formula  symmetry  case  theory  bulk modulus B [GPa]
InPd₂Ta  P4/mmm  using the ZrPd₂In cell parameters  r2SCAN  107